First-principles data

formula & space group & case & theory & atomic volume [A^3/atom] \\
\hline
HfMoN2 & P-6m2 & - & DFT-PBEsol & 12 \\
Fe1 La2 O6 Sc1 & P4/mmm & external pressure of 5 GPa & MACE-MPA-0 (machine-learned potential) & 12 \\